Calculated properties

[r²SCAN] hafnium germanate (space group I4₁/a, tetragonal), Ge-site Sb, 1 in 4 (remark: doubtful: it includes the strain energy of another functional's geometry): ΔE_sub = 3.0 eV
[WC] NaTlIn₂C₂ (space group P-6m2, hexagonal), Tl-site Pb, 1 in 4 (remark: doubtful: it includes the strain energy of another functional's geometry): ΔE_sub = 0.3 eV